DFT results

low-density a-InGaZnO$_{4}$ (ρ = 4.75 g/cm³), Zn atom (neighbours O at 1.93, 1.98, 2.04 and 2.09 Å; nearest metal Ga at 2.99 Å; 2.55 Å from the defect) at interstitial H (charge +1; as a hydroxyl; nearest metals Zn at 2.4 Å, In at 2.5 Å, Zn at 2.6 Å, Ga at 3.3 Å and Ga at 3.7 Å)
functional: r2SCAN
remark: not checked against measurements; a learned potential made the glass; without the cell's charged background, about 0.2 eV higher per unit of positive charge; with the core hole its sign may differ
Zn 1s binding energy shift without final-state effects, relative to the Zn average in the defect-free film: -0.17 eV
initial-state Zn 1s core-level binding energy shift relative to the same atom in the defect-free structure: 0.49 eV